{"compound": "low-density a-InGaZnO4 (ρ = 5.24 g/cm³)", "system": "O atom (bonded to 2 Ga and 1 Zn; 2.50 Å from the defect) at an O vacancy holding one H (charge -1; as H on metal; the missing O was bonded to 1 In, 2 Ga and 1 Zn; nearest metals Zn at 1.6 Å, In at 2.0 Å, Ga at 2.3 Å, In at 3.2 Å and Ga at 3.4 Å)", "method": "r²SCAN", "remark": "not checked against measurements; a learned potential made the glass; it may ionize in a larger cell; metals trap two of the electrons, and in HSE06 such forms are almost never as stable as charge +1; without the cell's charged background, about 0.2 eV higher per unit of positive charge; with the core hole its sign may differ", "initial-state O 1s binding-energy shift (relative to its element's mean in the defect-free film) [eV]": 0.32, "initial-state O 1s binding-energy shift (relative to the same atom without the defect) [eV]": 0.30}